DFT results

Within HSE06+D3(BJ), C4H4GaI3N2 [P-1] ((010) biaxial strain, ε∥ = -3.6%, ε⊥ = 0) is found to have a calculated direct band gap of 3.242 eV.